First-principles data

## Σ13(320) grain boundary in Mo with substitutional C at the loose site
LDA (CP2K, on a learned potential's structure, mesh ang: 28, transmission mesh ang: 130) results
specific resistance γ_R: 0.856 fΩ m²

## B substituting for Si in plane 4 (site 2, 4 Si neighbors) at the a-Ti0.50Si0.50/Si interface, sample 10
r2SCAN meta-GGA results
extra volume due to the impurity atom: -11.4 Å^3
energy remaining after the dopant is removed: 0.0015 eV
magnitude of the residual volume change after removing the dopant: 0.23 Å^3

## a Σ13(510) grain boundary in W with C in hole 1 and Si for its roomy atom
r2SCAN meta-GGA results
GB expansion e_GB: 1.13 Å
specific resistance γ_R: 1.266 fΩ m²

## oxygen on a monolayer of Sc on Zr(0001) at -1.6% strain
the mean of r2SCAN and BEEF-vdW results
remark: may be unconverged
Δφ(θ = 1/4 ML): -0.19 eV

## oxygen on Ru_ML/Re(0001) exposed to 3 L O2 at 350 K
the mean of r2SCAN and BEEF-vdW results
remark: a saddle wasn't confirmed
ΔE_ads for the last O atoms to adsorb: -2.24 eV
⟨E_ads(O)⟩: -2.68 eV

## P_Si at the a-Ni0.50(Si,Ge)0.50/Si0.5Ge0.5 contact (sample 4, plane 2, site 4, neighbors: 1 Ni, 2 Ge, 2 Si)
r2SCAN meta-GGA results
extra volume due to the impurity atom: 0.0112 Å^3
energy remaining after the dopant is removed: 0.00028 eV
magnitude of the residual volume change after removing the dopant: 0.035 Å^3

## second variant of the (11-23) grain boundary in ruthenium with sulfur occupying interstice 1
LDA (SIESTA, on a learned potential's structure, single-ζ) results
specific resistance γ_R: 0.658 fΩ m²

## O-doped Ru (10-12) GB (substitutional, tight site)
r2SCAN meta-GGA results
segregation energy per point defect: -1.96 eV
GB energy: -0.82 J/m²
GB expansion e_GB: 0.545 Å

## a Σ11(113) grain boundary in Cu with C in hole 1, in a 2-fold cell
PET-MAD (a learned potential) results
segregation energy per point defect: -0.68 eV
GB energy: -0.16 J/m²
GB expansion e_GB: 0.264 Å

## insertion of AlCl into the H3Si–NH2 bond
CCSD(T) at the basis limit results
entrance-channel well depth: 32.84 kJ mol⁻¹
insertion activation energy ΔE‡: 62.34 kJ mol⁻¹
energy change of the reaction: -118.51 kJ mol⁻¹

## oxygen on a monolayer of Ru on Ir(111) at +7.5% strain
PET-MAD (a learned potential) results
O adsorption energy at 1/4 ML coverage: -4.34 eV
differential adsorption energy of oxygen on going from 1/4 to 1/2 monolayer: -3.71 eV
differential O adsorption energy from 1/2 to 1 ML: -2.81 eV
out-of-plane O vibration frequency at 1/4 monolayer: 400 cm-1

## Sb for Si in plane 1 (site 2, with 2 Ti and 2 Si as neighbours) at a contact of amorphous Ti0.50Si0.50 on Si, sample 10
HSE06 (VASP, unrelaxed, k points: 2, spin orbit: False) results
energy change on segregation from the bulk: -1.66 eV
electron barrier height shift: -0.280 eV